Within rev-vdW-DF2, AlSbSe4 [P2/m, no. 10] is found to have a mean density of states in a window of roughly ±0.2 eV centred on E_F of 0.439 states/eV per atom.
Within LDA, Zr2PdSi2 [C2/m, no. 12] is found to have a mean density of states in a window of roughly ±0.2 eV centred on E_F of 0.452 states/eV per atom.
V2MoO6 [P-31m, no. 162] (constrained to the Ta2MoO6 lattice) was studied in r2SCAN (remark: doubtful: the average over energy may be far from the value at the Fermi level itself, and can even change the other way), where its mean density of states in a window of roughly ±0.2 eV centred on E_F equals 0.359 states/eV per atom.
Within optB88-vdW, LuGaSn2 [P4/nmm, no. 129] is found to have a mean density of states in a window of roughly ±0.2 eV centred on E_F of 0.428 states/eV per atom.